Calculated properties

When SrCaMgAsP in Cmc21 is calculated with DFT-r2SCAN, the harmonic average of the effective mass of holes over crystal directions is 0.400 m₀, the frequency of the highest optical mode at Γ in the computed cell is 310.9 cm^-1 and the excess enthalpy over a mechanical mixture of Cmc21 SrCaMgP2 and Cmc21 SrCaMgAs2 is 1.813 meV per atom.
When Cs2LiOCl in P4/mmm is calculated with DFT (LDA) (remark: doubtful), the harmonic average of the effective mass of holes over crystal directions is 1.114 m₀.
We ran DFT-PBEsol on Cd4HgS4Se in R3m and found that its harmonic average of the effective mass of holes over crystal directions is 0.166 m₀, its polycrystalline shear modulus in the Voigt-Reuss-Hill approximation is 16.78 GPa, its aggregate Young's modulus Y (VRH) is 45.99 GPa, its C11 is 87.42 GPa and its C12 is 47.64 GPa.
When PbCd4Se5 in Imm2 is calculated with PBEsol+D3(BJ), the harmonic average of the effective mass of holes over crystal directions is 2.925 m₀.